Calculated properties

germanium-I, N–Si complex (N_Ge–Si_Ge), at the measured lattice, charge -1, Cs symmetry, local vibrational mode: the 2nd highest of 5 / HSE06 / harmonic wavenumber (64-site cell, one k-point): 520 cm-1
reaction LaCl₂(NiPr₂)(g) → LaCl(NiPr₂)(g) + Cl(g) / ωB97M-V//ωB97X-D3(BJ) (remark: not checked against measurements) / bond dissociation energy at 0 K: 5.47 eV
amorphous In-Ga oxide (In:Ga = 2:1), O atom (bonded to 1 In and 3 Ga at 1.87 to 2.44 Å), defect-free, quenched sample 7 / HSE06 on r2SCAN geometries (remark: such values missed their lab check; a learned potential made the glass) / quadrupole coupling C_Q of ¹⁷O: 2.45 MHz
trigonal W₂C (tungsten hemicarbide) (space group P3̄1m), vacancy-mediated migration of Cd, on W's site, paired with a vacancy of W, rich limits set by the pure elements or spontaneous vacancies, ignoring other compounds / RPBE on r2SCAN geometries (remark: the same calculation in r2SCAN missed its lab check; diffusion in real samples may be far faster) / activation energy of diffusion with equilibrium vacancies (W-rich): 4.22 eV / activation energy of diffusion with equilibrium vacancies (C-rich): 4.17 eV
Si0.5Ge0.5(100), with OH on each dimer's Si and H on its Ge, on alternate sides of the row, Hf atom (bonded to 4 Cl, and to O of the surface) of intact adsorbed HfCl4, coverage 0.82 per nm² / HSE06 ΔSCF on r2SCAN+rVV10 geometries (remark: its lab check passed, but had no case like this; one random arrangement of the alloy; its calibration, in a metal, may not carry over; less sure, as electrons probably drifted into a level that the hole pulls down; less sure for a transition metal in a compound) / core-level Hf 4f7/2 binding energy (from the vacuum level of the adsorbate-free surface, calibrated to one measured line): 22.28 eV
Al₀.₂₅Ga₀.₇₅N grown pseudomorphically on GaN(0001), Ga atom (bonded to 3 N at 1.93 to 1.94 Å; 2.0 Å from the defect's centre; 1.0 Å into the GaN from the interface at the Ga face (0001) of GaN) at an N vacancy (charge +1; 1.6 Å into the GaN from the interface at the Ga face (0001) of GaN) in a stack / HSE06 ΔSCF (remark: atoms' shifts narrowly missed their lab check; one small model of the interface; the alloy is an ordered stand-in) / core-level Ga 2p binding-energy shift (relative to the mean line inside the GaN without the defect): 0.67 eV
α-aluminum(III) oxide, migration of the S_O–V_O pair, path: the lowest for long-range travel within one plane, charge 0 / r2SCAN (remark: a rival form or path lies close; a doubtful electronic state; not checked against measurements) / migration volume (positive if pressure raises the barrier): 4.7 Å³ / slope of the migration barrier with tensile biaxial strain in the (001) plane: -159 meV/% / slope of the migration barrier with tensile strain under uniaxial stress along [100] (minimum over orientations): -85 meV/% / slope of the migration barrier with tensile strain under uniaxial stress along [100] (maximum over orientations): -40 meV/%
hydroxylated wurtzite ZnO(0001) slab carrying 5.6 bridging OH groups per square nanometer, band of the Hf-O stretch of OH bonded to Hf and Zn (one mode per cell) at the reacting site after the step O-H* + HfCl4 → O-HfCl3* + HCl, 1.1 nm² cell / rev-vdW-DF2 (remark: such values missed their lab check in r2SCAN+rVV10; the slab has an unscreened polarization field; the product may have lower forms) / harmonic wavenumber: 627 cm-1
monoclinic hafnium(IV) oxide (space group P2₁/c), Lu–Ti complex (Lu_Hf–Ti_Hf), charge +2, spin 3/2, about C1 symmetry / PBEsol on HSE06 geometries / net spin on all the Hf atoms: -0.08 electrons / net spin on all the Lu atoms: 0.02 electrons / net spin on all the O atoms: 3.11 electrons / net spin on all the Ti atoms: -0.04 electrons
wurtzite-type BeO with zinc substituted on 25% of the cation sites, stress-free, one quasi-random Be36Zn12O48 cell, uniform polarization reversal through the layered hexagonal structure / PBEsol / spontaneous polarization (half the charge switched along c): 111.5 μC/cm²
h-boron nitride, C–H complex (C_N–Hᵢ), at the measured lattice, charge -1, spin 1/2, about C3v symmetry, nucleus: B with 2 N at 1.45 Å and 1 C at 1.51 Å, 2.16 Å from the atom with the most spin, mean of 3 alike / PBEsol on HSE06 geometries (remark: this charge is never the stable one) / isotropic ¹¹B hyperfine coupling a: 4.79 MHz / axial ¹¹B hyperfine coupling b (A∥ = a + 2b): 4.90 MHz / quadrupole coupling eQVzz/h of ¹¹B: 3.74 MHz / net spin on the atom (in its Voronoi cell): 0.067 electrons
α-cristobalite SiO2(101) with 4.9 single silanols per nm², band of the antisymmetric O-C stretch of CH bonded to two O (mixed with the bend of CH bonded to two O; one mode per cell) at the reacting site after the step O-Ru(C5H5)* + HCOOH → O-Ru(O2CH)* + CpH (earlier: RuCp2 binds at O-H and loses Cp as CpH), 1.6 nm² cell / rev-vdW-DF2 (remark: not checked against measurements; the product may have lower forms) / infrared intensity (per cell, field normal to the surface): 0.1 km/mol